First-principles data

Formula & Case & Functional & Remark & Result \\
\hline
conversion of adsorbed Rh(CH$_{2}$CHCH$_{2}$) and adsorbed oxygen into adsorbed Rh(CH$_{2}$CHCH) and adsorbed OH on Rh(211) & - & r²SCAN+rVV10//rev-vdW-DF2 & this method puts whole depositions too far uphill; the slab's lower magnetic state isn't used & reaction energy with each species adsorbed separately -0.22 eV \\
the reaction MoO2I2* + Si(CH3)3* → MoO2I* + SiI(CH3)3* on Mo(110) & - & RPBE//rev-vdW-DF2 & this method puts whole depositions too far uphill; a bond is so stretched that an adsorbate may be little more than its pieces & reaction energy with each species adsorbed separately 0.91 eV \\
a-SiO$_{2}$ (4.1 OH/nm²) & reaction O-H* + HfCp(OMe)3 → O-Hf(C5H5)(OMe)2* + MeOH (HfCp(OMe)3 = (cyclopentadienyl)trimethoxohafnium), 1.45 nm² cell & ωB97M-V//r²SCAN+rVV10 & not checked against measurements; one patch of a glass that a learned potential made; the slab has a lower form & energy of the adsorbed products relative to the separated reactants -1.81 eV; overall reaction energy, separated reactants to separated products -1.18 eV; desorption energy of the gaseous by-product 0.64 eV \\
C$_{96}$H$_{54}$ model of a-C:H at 36 at% H & reaction C=C + HF → C(F)-CH of one molecule with one C=C bond, at one 1.35 Å bond picked as typical, with the attacked C bonded to 3 C, and the double bond's other C to 1 H and 2 C at angles of 120° and 124° to the bond & rev-vdW-DF2 on r²SCAN+rVV10 geometries & the same calculation in r2SCAN+rVV10 missed its lab check on reaction energies; the glass is a bond-switching model & reaction energy ΔE referenced to the isolated molecule and the bare glass, negative if favorable 0.00 eV \\